Formula & Symmetry & Case & Theory & Remark & Average electron effective mass [m0] \\
\hline
CuSe2Cl & P2_1/c, No. 14 & free-standing 2D crystal, 5L & r²SCAN+D3(BJ)-ATM & - & 0.92 \\
Cs2CoS2F & P-3m1, No. 164 & - & PBEsol & doubtful: a label or description may not fit the structure that was computed & 0.93 \\
SiC & R3m & sheet, 3 layers & HSE06 & - & 0.41 \\
H3CdSI3 & P1, No. 1 & free-standing 2D crystal, 2L & rVV10 & - & 0.39 \\
Fr3YLu2S6 & C2/m, No. 12 & - & PBEsol & doubtful & 0.42 \\
MgZn4Se4Te & Imm2, No. 44 & - & r2SCAN & - & 0.14 \\
In3GaAl8As12 & Cm, No. 8 & - & r2SCAN & doubtful & 0.11 \\
ZrBrCl & P21/m & - & mBEEF & doubtful & 0.73 \\